BaPtSi (space group P2$_{1}$3, No. 198), (1 0 0) surface plane, Pt termination above Ba | r2SCAN | scalar surface stress ½ Tr f (positive if tensile) 0.1 N/m
α-Al2O3 (space group R-3c), N on O's site next to Zn on Al's site | HSE06 (remark: shallow levels aren't counted) | minimum stable charge -2 e
orthorhombic Y$_{2}$W$_{3}$O$_{12}$, niobium at the tungsten position (Nb$_{W}$), on the 8d position, fractional coordinates 0.14, 0.11, 0.38 | r2SCAN with HSE06 band edges (remark: further charges may be stable) | number of unpaired spins in charge state +2 1 | number of unpaired spins in charge state +1 0.00 | number of unpaired spins in charge state -1 0.00
ordered In$_{0.75}$Al$_{0.25}$N (space group Cm, No. 8), (0 0 1) surface plane, a half layer of In termination above N, from the bulk band edges | r2SCAN | VBM depth below vacuum 4.55 eV
YNi4In (space group F-43m), (110) surface, ending in half a plane of Ni over YNi2In | r2SCAN | work function φ 4.02 eV
LaSiP$_{3}$ (space group P2$_{1}$/c, No. 14), germanium at the phosphorus position (Ge$_{P}$), Wyckoff 4e, x = 0.16, y = 0.06, z = 0.46 | r2SCAN with HSE06 band edges | (0/1+) level relative to the valence band maximum 0.25 eV | (0/1+) level's depth below the conduction band minimum 1.02 eV | (1-/0) level relative to the valence band maximum 0.45 eV | (1-/0) level's depth below the conduction band minimum 0.83 eV
FeRe$_{2}$O$_{8}$ (space group C2/m, No. 12) | r2SCAN+U+rVV10 | Fe-projected spin moment magnitude from a calculation with spin-orbit coupling 3.47 μ_B | total m$_{s}$ (with SOC) 4.00 μB per formula unit
GdRe$_{4}$Si$_{2}$ (space group Pnnm, No. 58), neutral rhenium vacancy (V$_{Re}$), Wyckoff site 4g, x = 0.15, y = 0.39, z = 0, rhenium-rich environment | r2SCAN | defect formation enthalpy ΔH$_{f}$ 2.85 eV
ScInSe2 (space group R3m), interstitial Se, in the growth that favours it most | r2SCAN+rVV10 with HSE06 band edges (remark: further charges may be stable) | formation energy at the VBM for charge state 0 1.79 eV | formation energy at the VBM for charge state -1 1.79 eV | formation energy at the VBM for charge state -2 1.79 eV
(11-1) SnHgAg₂Te₃S surface (space group Cm, no. 8), Te termination above Sn, from the bulk band edges | r2SCAN+rVV10 | VBM depth below vacuum 5.14 eV
CaGe4O9 (space group C2), F on O's site, site 4c at 0.22 0.67 0.4 | HSE06 | (1-/1+) level relative to the valence band maximum 3.93 eV | (1-/1+) level's depth below the conduction band minimum 1.24 eV
SrCa(CO$_{3}$)$_{2}$ (space group Pmc2$_{1}$, No. 26), strontium vacancy (V$_{Sr}$) | r2SCAN with HSE06 band edges (remark: further charges may be stable) | ZPL of the conduction-band-to-defect transition (initial charge state -1) 4.32 eV | d$_{FC}$ (electron capture, initial charge state -1) 1.66 eV | mean phonon energy ħω for electron capture at q = -1 83 meV | classical barrier height E$_{b}$ for radiationless electron capture at defect charge -1 1.07 eV | E$_{em}$ (radiative e⁻ capture, initial charge -1) 2.66 eV | photoluminescence linewidth at room temperature for recombination of a conduction-band electron with the defect in charge state -1 0.91 eV